In2PAs (R3m), (11-20) surface, 6.3 Å film by PBEsol → electron affinity 4.6 eV